Task: estimate the GGA-PBEsol result for GeSiW (I4mm).
Answer: lattice constant a 3.255 angstrom, c 8.009 angstrom, crystallographic density D_x 11.14 g/cm³ and average distance from each atom to its closest neighbor 2.629 angstrom